First-principles data

GaAl$_2$P$_3$ (Cmc2$_1$) by r²SCAN → calculated minimum direct band gap 2.159 eV
Hg$_3$S$_2$Se (Cmc2$_1$) by HSE → calculated minimum direct band gap 0.270 eV